Simulation summary

With DD-PBE0 on HSE06 geometries, we obtain for the H_i–As_Ga pair in zinc-blende gallium arsenide (charge 0, spin 1/2, about C3v symmetry, nucleus: As with 1 H at 1.56 Å and 3 As at 2.52 Å, part of the defect, 2.52 Å from the atom with the most spin) (remark: this charge is never the stable one) a ⁷⁵As nuclear quadrupole coupling constant of -69.2 MHz and a spin density integrated over the atom's Voronoi cell of 0.094 electrons.
With r2SCAN+rVV10, we obtain for a Cl atom (bonded to B; accepting an H bond from O) of intact adsorbed BCl3 on hydroxylated monoclinic ZrO2 (-111) facet with 4.5 μ-OH groups per nm² (adsorbed at a surface density of 0.75 × 10¹⁴ per cm²) (remark: a bond of the surface opens) a r(Cl-B) of 1.89 Å, a d(H···A) of the H-bond accepted from O of 2.32 Å and a vertical distance above the highest heavy atom of the adsorbate-free surface of 1.2 Å.
With PBEsol ΔSCF on r2SCAN geometries, we obtain for the S_C–Be_C pair in carbon (C) [Fd-3m] (charge 0, atom: C with 3 C at 1.51 to 1.52 Å and 1 Be at 1.61 Å, 1.6 Å from the defect) (remark: such values missed their lab check; one k-point can split like atoms by about 0.3 eV) an E_B(C 1s) − E_B(C 1s, perfect crystal) of -2.13 eV.
Calculations on HCHO* → CH2* + O* on Mo(110) precovered with 6.2 Br/nm² (A = 1.12 nm²) with r2SCAN+rVV10//rev-vdW-DF2 (remark: the same calculation in rev-vdW-DF2 missed its lab check on clean surfaces' barriers; any barrier to entering the layer is left out) yield a TS energy vs. gas-phase reactant of -1.65 eV.